Calculations on Sc on Al's site in B2 NiAl [Pm-3m] with PBEsol (remark: not checked against measurements) yield an isotropic elastic dipole (positive for lattice expansion) of 7.4 eV.

With RPBE, we obtain for Ru on Co's site in Co [Fm-3m] (remark: this method missed its lab check) an isotropic elastic dipole (positive for lattice expansion) of 4.4 eV.

Calculations on substitutional Zr in copper (Cu) with r2SCAN (remark: the same calculation in PBEsol missed its lab check) yield an isotropic elastic dipole (positive for lattice expansion) of 12.1 eV.

With RPBE, we obtain for substitutional P in tungsten (W) (remark: the same calculation in PBEsol missed its lab check) an isotropic elastic dipole (positive for lattice expansion) of -6.6 eV.